Simulation summary

Crystal & Case & Theory & IAO net charge q(Fe) [e] & Mean intrinsic atomic orbital charge per imidazole ligand [e] & Mean IAO fragment charge per aquo ligand [e] & Partial charge on the hydroxide ligand from intrinsic atomic orbital analysis [e] & net atomic charge of the most positive H from IAO population analysis [e] & Unpaired spin population on the Fe atom \\
\hline
[Fe(C3H4N2)2(OH)(H2O)3]²⁺(aq) & octahedral, sextet, ligand bound by 2 ring N, protonated at ring N ×2; ligand, in any protonation state: imidazole & ωB97M-V/SMD//B3LYP-D4 with no outer waters & 1.87 & 0.19 & 0.11 & -0.57 & 0.440 & 4.29 \\